Simulation summary

Crystal, System, Method, Remark, Harmonic vibrational frequency (intensity-weighted average) [cm⁻¹]
(2×1)-reconstructed Si(100) surface with each dimer capped by one OH and one H and all OH on the same side of the row, "band of the umbrella of CH3 bonded to Si (3 modes per cell) at the reacting site after the step O-H* + SiMe3(NMe2) → O-SiMe3* + HNMe2, simulation cell of 1.2 nm²", rev-vdW-DF2, the product may have lower forms, 1237